PBEsol gives LiMnF3 (Pm-3m) a net magnetization of 0.00 μ_B/atom. PBEsol gives IrCoNi2Si4 (No. 6) (+2.4% biaxial strain in the (001) plane) a V/N of 12.7 Å³/atom. LDA gives Au3Mg (No. 221) a density of states within about 0.2 eV of the Fermi energy of 0.298 states/eV per atom, a ⟨vF⟩ of 10.86 10⁵ m/s, a GH of 32.74 GPa, an E_Hill of 91.32 GPa, a stiffness matrix element C11 of 166.7 GPa and a stiffness matrix element C12 of 133.3 GPa. PET-OMat-S (machine-learned potential) predicts that PbSi6C7 (No. 119) (remark: without LO-TO splitting) has an ω_max(Γ) of 869 1/cm.